| crystal | symmetry | system | theory | enthalpy of dissolution per P atom [eV] | dissolution energy of phosphorus at saturation [eV] | relaxation volume of the P solute [Å³] | change in heat of solution ΔH_sol on going from the elemental reference to saturation [eV] |
|---|---|---|---|---|---|---|---|
| SnGe2 | #141 | single phosphorus impurity atom | r2SCAN | 0.38 | 0.49 | 0.8 | 0.11 |